First-principles data

r²SCAN gives an O atom (bonded to 2 In and 1 Ga; 2.77 Å from the defect) at an O vacancy holding one H (charge +1; as H on metal; the missing O was bonded to 1 Ga and 2 Zn; nearest metals Ga at 1.5 Å, Zn at 2.0 Å, Zn at 2.6 Å, Ga at 2.9 Å and Ga at 2.9 Å) in melt-quenched amorphous InGaZnO₄ (quench rate 3 K/ps) (remark: not checked against measurements; a learned potential made the glass; includes a lasting rearrangement of the glass; without the cell's charged background, about 0.2 eV higher per unit of positive charge; with the core hole its sign may differ) an O 1s XPS binding energy shift (initial-state approximation) referenced to the mean of all O sites in the defect-free film of -0.02 eV and an initial-state O 1s core-level binding energy shift relative to the same atom in the defect-free structure of -0.01 eV.